First-principles data

Within ωB97M-V//r²SCAN+rVV10, an inhibitor layer of octylphosphonic acid (bound by OctPO3H2 + OH* → PC8H18O3* + H2O) on amorphous SiO2 with a methylated surface, used as a model of SiOCH, having 2.8 Si-CH3 and 1.4 OH per square nanometer (1.45 nm² cell) (remark: r2SCAN+rVV10 missed its lab check on layers' densities and losses; another form might fill its gaps; one patch of a glass that a learned potential made; the slab may have a lower form) is found to have a reaction energy per added molecule (from 0 to 0.7 per nm²) of -0.79 eV and a reaction energy per added molecule (from 0.7 to 1.4 per nm²) of 0.10 eV.

The (10-10) surface of TaSi2 (space group P6422) (outer planes as cut: Ta/Si2/Si/Ta2 at depths of 0.0/0.7/1.3/2.1 Å) was studied in optB88-vdW//rev-vdW-DF2 (remark: not checked against measurements), where its work function equals 4.12 eV. In the lab, TaSi2 (P6222) shows a work function of 4.71 eV (298 K).

Within RPBE on r²SCAN geometries, Pd migration by the vacancy mechanism in TiAl3 (space group I4/mmm) (on Al's site, paired with a vacancy of Al) (remark: the same calculation in r2SCAN missed its lab check) is found to have an activation energy of diffusion at a fixed vacancy concentration of 0.96 eV.

the CHCHCCCHCH* → CHCHCCCH* + CH* step on the Si-terminated IrSi(011) surface, indexed with b < a < c was studied in r²SCAN+rVV10//rev-vdW-DF2 (remark: the same calculation in rev-vdW-DF2 missed its lab check), where its activation barrier from the adsorbed reactant equals 1.91 eV.

An inhibitor layer of iodoethane (bound by EtI → C2H4* + I* + ½ H2) on clean tungsten (110) surface (1.48 nm² cell, 0.7 molecules per nm²) was studied in r²SCAN+rVV10 (remark: the first product reacted further), where its work function equals 4.39 eV.

F_i in monoclinic O2Zr (net spin 2 μB at charge +1 and 1 μB at charge 0, in a metastable form at charge +1) was studied in HISS (remark: the same atoms are lower as another defect; the carrier changes its orbital on the way; the host also self-traps holes; such barriers missed their lab check, and real ones can be far lower), where its Marcus capture barrier (hole capture at charge 0) equals 0.05 eV.

gaseous InCl3(OMe2)⁺ (doublet, cation of: trichloro(dimethyl ether)indium) was studied in ωB97X-D3(BJ), where its Hirshfeld charge on the In atom equals 0.71 e, its least positive Hirshfeld charge on one Cl atom equals -0.13 e, its most positive Hirshfeld charge on one Cl atom equals 0.03 e, its Hirshfeld charge on the dimethyl ether ligand equals 0.37 e, its Hirshfeld spin population on the In atom equals 0.01 and its lowest Hirshfeld spin population on one Cl atom equals 0.00.

Within rev-vdW-DF2//r²SCAN+rVV10, the reaction C3H7O* → C3H6 + O* + H* at a full inhibitor layer of isopropanol (bound by iPrOH + OH* → C3H7O* + H2O; 5.0 per nm²) on a-HfO2 with a surface OH coverage of 6.7 per nm² (1.19 nm² cell) (remark: r2SCAN+rVV10 missed its lab check on layers' densities and losses; one patch of a glass that a learned potential made) is found to have a reaction energy (to the adsorbed products) of 0.75 eV, a reaction energy (to the separated products) of 1.04 eV and a desorption energy of the gaseous product of 0.29 eV.

Within r²SCAN+rVV10//rev-vdW-DF2, the reaction RuCl4* + SiI3* → RuCl3* + SiClI3* on Ru/Si-terminated CsCl-type RuSi(110) (remark: the same calculation in rev-vdW-DF2 missed its lab check; the path may rise further; only an estimate, as no saddle converged; further bonds break past the saddle) is found to have an activation barrier from the separately adsorbed reactants of 1.41 eV.

a single Ru adatom on the Cu(111) surface whose outermost layer is one-quarter Pb was studied in r²SCAN+rVV10 (remark: this method missed its lab check on metal adatoms; functionals disagree on its spin; the added element's arrangement is assumed; one such structure, met by chance), where its adsorption energy from the free atom, once it has entered or rearranged the surface equals -5.353 eV.

One H2 molecule in a-C:H with a hydrogen content of 36 at.% (simulation cell C96H54) (at one cell's bottleneck, centred 1.87 Å from the nearest atom of the undisturbed glass, closest contact H to H 1.81 Å, at the transition state) was studied in r²SCAN+rVV10 (remark: the glass is a bond-switching model), where its Bader charge of the molecule equals 0.00 e, its bond length in the molecule equals 0.740 Å, its largest displacement of an atom of the glass equals 0.13 Å and its strain energy of the glass equals 0.04 eV.

An O atom (bonded to 2 In and 1 Ga; 3.50 Å from the defect) at an O vacancy (charge 0; the missing O was bonded to 3 In and 1 Zn; nearest metals In at 1.5 Å, In at 2.0 Å, Zn at 2.8 Å, In at 2.8 Å and In at 3.3 Å) in underdense amorphous InGaZnO4 of density 5.24 g/cm³ was studied in r2SCAN meta-GGA (remark: such values missed their lab check; a learned potential made the glass), where its quadrupole coupling C_Q of ¹⁷O equals 5.31 MHz and its field-gradient asymmetry η equals 0.42.